Computed values

rev-vdW-DF2 run on CaMgY2 [P4/mmm], (110) slab, thickness t = 10.6 Å finished: electronic density of states near the Fermi level (within about 0.2 eV) = 1.570 states/eV per atom